Within TASK, complex of one oxygen vacancy and 2 hydrogen atoms near the a-HfO<sub>2</sub>/a-SiO<sub>2</sub> interface (depth in a-HfO<sub>2</sub> = 0.3 Å, relative to interface 1) (remark: one site in one model; a metastable level in HSE06; the passivant doesn't stay bonded at the defect; a nearby site is lower; a lower state of another sort isn't counted; an unsure charge correction; the same calculation in HSE06 missed its lab check) is found to have a Fermi level above the amorphous HfO<sub>2</sub> VBM at which charge states +4 and +3 have equal formation energy of 3.88 eV.